According to PET-OMat-S (machine-learned potential), AsGa7N2P4 [R3m, rhombohedral] has a B0 of 81 GPa.